Computed values

formula; symmetry; method; result
AgPd2Te3; P-3m1; r2SCAN; "unscreened Drude ħω_p 1.74 eV; smallest principal value of unscreened ħω_p 1.11 eV; ħω of the lowest plasmon 15.59 eV; −Re(ε)/Im(ε) at a wavelength of 633 nm 0.19; fraction of incident sunlight absorbed by an opaque specimen 41 %; fraction of daylight transmitted by a 10-nm-thick film 20 %"
Ti-Au-In compound Ti3AuIn2; P4/mmm, #123; r2SCAN; "unscreened Drude ħω_p 3.45 eV; smallest principal value of unscreened ħω_p 1.51 eV; ħω of the lowest plasmon 13.05 eV; fraction of incident sunlight absorbed by an opaque specimen 46 %; fraction of daylight transmitted by a 10-nm-thick film 28 %; width of the hyperbolic frequency range 0.00 eV"
Sc-Ir-Cu-Al compound Sc4IrCu2Al; R-3m, #166; r2SCAN; "unscreened Drude ħω_p 3.66 eV; smallest principal value of unscreened ħω_p 3.13 eV; ħω of the lowest plasmon 13.28 eV; fraction of incident sunlight absorbed by an opaque specimen 45 %; fraction of daylight transmitted by a 10-nm-thick film 31 %; width of the hyperbolic frequency range 0.00 eV"
Hf-Pt-Zn-Ga compound HfPt4Zn2Ga; P4/mmm, #123; r2SCAN; "unscreened Drude ħω_p 5.89 eV; smallest principal value of unscreened ħω_p 1.91 eV; ħω of the lowest plasmon 13.90 eV; fraction of incident sunlight absorbed by an opaque specimen 41 %; fraction of daylight transmitted by a 10-nm-thick film 25 %; width of the hyperbolic frequency range 0.15 eV"